{"formula": "polar orthorhombic Pca2₁ HfO2 with Y on an Hf site paired with a vacant O site at the 180° domain wall on (100)", "case": "tetragonal distortion reversed and polar layers not offset, charge +1, defect at fractional (0, 0, 0) and (-0.25, -0.25, -0.25) of the non-polar parent cell, 3-coordinate O site, areal density one defect per 51 Å² of wall", "xc": "r2SCAN+rVV10", "remark": "not checked against measurements; the defect changes its form as the wall passes; uncorrected for its images' field, which can attract the wall", "absolute difference in defect energy between the two domains [eV]": 0.787}